Calculated properties

compound & case & functional & remark & net growth per cycle of molybdenum at a deposition temperature of 400 °C [atoms/nm²] & net growth per cycle of silicon at a deposition temperature of 400 °C [atoms/nm²] \\
\hline
thermal atomic layer deposition of MoSi2 from MoCl5 followed by Si2Cl6 and then H2 on the Mo/Si-terminated (110) surface of tetragonal MoSi2 & doses: 10 Pa for 2 s then 100 Pa for 10 s then 100 Pa for 10 s, with 5 s purges & a mean-field microkinetic model on RPBE//rev-vdW-DF2 (worse than guessing on published processes) & this model missed its lab check; some by-products' volatility is assumed; etching; that may be false, as this functional puts deposition too far uphill; the amount may depend on the film's assumed reach; etching may be this functional's error & -0.87 & -1.8 \\